Calculated properties

With r²SCAN+rVV10, we obtain for vanadium(IV) selenide [Fmm2] an electron effective mass along the c axis of 0.77 m0 and a me* along a of 0.99 m0.
Calculations on Bi4La2O9 [P-3c1] with r2SCAN yield a mn* parallel to the (001) plane of 1.2 m0 and an electron effective mass along the c axis of 0.70 m0.